Within r2SCAN meta-GGA, Cu5GaSi [Cmcm] is found to have a field gradient Vzz (Ga) of 5.34 ×10²¹ V/m², a field gradient's asymmetry (Ga) of 0.98, a quadrupole coupling size (Ga) of 22.1 MHz, a highest NQR line (Ga) of 12.7 MHz, a field gradient Vzz (Si) of -2.82 ×10²¹ V/m² and a field gradient's asymmetry (Si) of 0.97.